* tetragonal Cs₂CrClBr₅ in I4mm, +1.2% (001) biaxial strain: HSE06 computed bandgap energy 0.00 eV
* trigonal SiSn in P3m1, -0.75% (0001) biaxial strain: HSE06 computed bandgap energy 1.05 eV
* monoclinic Ag₂MgSnSTe₃ in Cc: LDA (remark: doubtful: the gap is so narrow that the bands may be crossed or inverted) computed bandgap energy 0.07 eV
* tetragonal BaHfSe₃ in I4/mcm: MS-PBEl direction-averaged hole mass m_h (harmonic mean) 0.284 m0
* trigonal Fe₂Ga₂O₅ in P3̄m1, FM state: vdW-DF-cx magnetic moment per atom 0.91 μB per atom
* Cu4ZnHgSn2Se6Te2 in Cm, -3% uniaxial strain along [010]: HSE06 computed direct gap E_g,dir 0.383 eV
* monoclinic HfTi₂PdNi₃P₄ in Pm: rev-vdW-DF2 (remark: doubtful: it includes the strain energy of another functional's geometry) formation energy -0.95 eV atom⁻¹
* C22H24S2 in P-1: r2SCAN+rVV10 (remark: doubtful: the result may owe much to the strain of another method's geometry) direction-averaged hole mass m_h (harmonic mean) 4.087 m0